DFT results

When the (11-20) facet of O3-LiCoO2 (5.7 Å thick) is calculated with PBEsol (remark: doubtful: it includes the strain energy of another functional's geometry), the E_surf is 2.24 J m-2.